First-principles data

compound & space group & case & theory & remark & result \\
\hline
BN & P$\bar{6}$m2 & silicon replacing nitrogen ($\mathrm{Si_{N}}$) (site 1 of 2), substituted fraction x = 1/24 & MACE-MPA-0 (machine-learned potential) & doubtful: it includes the strain energy of another functional's geometry & ΔE$_{sub}$ 8.26 eV \\
AlCu & R$\bar{3}$m & (11$\bar{2}$0) face, 9.6 Å thick film & DFT-LDA & doubtful: it includes the strain energy of another functional's geometry & surface energy γ 1.56 J/m2 \\
MnAl & P4/mmm & (1 1 0) face, 3.9 Å thick film & DFT-LDA & - & net magnetization 1.45 μB per atom \\
ZrSnTe$_{4}$ & P2/m & nanosheet, 1 layer thick & RPBE & doubtful & near-Fermi-level density of states (DOS, window half-width ≈ 0.2 eV) 0.305 states/eV per atom \\
Al$_{3}$NPAs & Imm2 & neutral vacancy on the nitrogen sublattice ($\mathrm{V_{N}}$), 30-atom simulation cell & vdW-DF-C09 & doubtful: the moment doesn't fit the electron count, so bands are partly filled on this k-mesh & net spin magnetisation per cell 0.858 μ_B; largest on-site spin moment 0.101 μ_B \\
ordered GaTe$_{0.5}$Se$_{0.5}$ & R3m & - & PBE+D3(BJ) & - & lattice parameter along the a axis 3.939 angstrom; lattice parameter c 24.30 angstrom; ρ 5.279 g cm⁻³; average distance from each atom to its closest neighbor 2.517 angstrom; mean spacing of neighbouring layers 8.101 angstrom \\
MnCoNi$_{6}$ & P4/mmm & neutral interstitial nitrogen ($\mathrm{N_{i}}$), 32-atom simulation cell & DFT (PBEsol) & - & near-Fermi-level density of states (DOS, window half-width ≈ 0.4 eV) 1.166 states/eV per atom; spin polarization P close to the Fermi level -45.46 %; net spin magnetisation per cell 32.82 μ_B \\
Ga$_{3}$As$_{2}$Sb & Imm2 & (0 1 0) face, 6.3 Å thick film & DFT-LDA & doubtful: it includes the strain energy of another functional's geometry & surface energy γ 0.79 J/m2 \\
Cd$_{3}$S$_{2}$Se & Imm2 & - & TPSS & doubtful: it includes the strain energy of another functional's geometry & E$_{f}$ -0.60 eV per atom \\
WO$_{2}$ & - & thin film exposing the (110) face, ~10 Å thick, outermost O replaced by S & DFT-LDA & - & near-Fermi-level density of states (DOS, window half-width ≈ 0.2 eV) 0.428 states/eV per atom \\
MoSSe & P-6m2 & neutral S vacancy, 24-atom cell, from the pure elements & PET-OMat-S+D3(BJ) (machine-learned potential) & - & ΔE$_{f}$ 3.52 eV \\
Ti4Al2CN & P-3m1 & (10-10) surface, 13.0 Å film & DFT (PBEsol) & - & near-Fermi-level density of states (DOS, window half-width ≈ 0.2 eV) 0.642 states/eV per atom \\